First-principles data

PBEsol run on RbCaSbI6 (space group P312) finished: single-crystal elastic constant C33 = 6.31 GPa, single-crystal elastic constant C44 = 4.16 GPa, Poisson's ratio (Hill) = 0.333, longitudinal sound velocity vl (polycrystalline) = 1.779 km s⁻¹, transverse sound velocity vt of the polycrystalline aggregate = 0.891 km s⁻¹, Debye temperature ΘD from the average sound velocity = 82.55 K
HSE06 run on tetragonal MgCaSb2 (space group I4/mmm) (remark: doubtful: it includes the strain energy of another functional's geometry) finished: enthalpy of formation = -0.73 eV per atom
r2SCAN run on Nb4TaC5 (space group I4/m), on the lattice of Hf4TaC5 finished: DOS within ~0.2 eV of EF = 0.380 states/eV per atom
HSE06+D3(BJ) run on monoclinic PtHfTe4 (space group C2/m) finished: DOS within ~0.2 eV of EF = 0.132 states/eV per atom
rev-vdW-DF2 run on Ta3AsS6 (space group P21/m) finished: mean distance between the Ta site and its first-shell neighbors = 2.515 Å
MACE-MPA-0 (machine-learned potential) run on rhombohedral Ga2In5N7 (space group R3m) (remark: without LO-TO splitting) finished: highest Γ-point phonon frequency = 634 1/cm
WC run on cubic CoW (space group Pm-3m) (remark: not the ground state) finished: magnetization M = 0.86 Bohr magnetons per atom
PET-MAD-S 1.6 (machine-learned potential) run on orthorhombic BiTiTa2 (space group Cmcm) finished: enthalpy of formation = -0.05 eV per atom
BEEF-vdW run on cubic TaCs2Br6 (space group Fm-3m) finished: volume per atom = 39.1 Å^3/atom
PBEsol run on tetragonal Eu4Sb2O (space group I4/mmm) finished: spin polarization near the Fermi level = 98.66 %, largest local spin magnetic moment μ_spin = 6.633 Bohr magnetons
r2SCAN run on cubic RhCuCs2F6 (space group Fm-3m) finished: enthalpy of formation = -2.26 eV per atom
optPBE-vdW run on monoclinic CSe2 (space group C2/c) finished: volume per atom = 31.8 Å^3/atom
SevenNet-0 (machine-learned potential) run on monoclinic AuPtO2 (space group P2/m) finished: bulk modulus K = 78 GPa
evGW0@r2SCAN run on orthorhombic TiNiO3 (space group Pnma) finished: calculated energy gap = 3.08 eV
HSE06 run on monoclinic MgSiO3 (space group P21/c) finished: calculated smallest direct gap = 6.747 eV; vs measured: MgSiO3 (enstatite, Pbca): band gap = 8.8 eV (300 K, normal-incidence specular reflectance)
r2SCAN+SOC run on tetragonal IrCr (space group P4/mmm) finished: calculated energy gap = 0.00 eV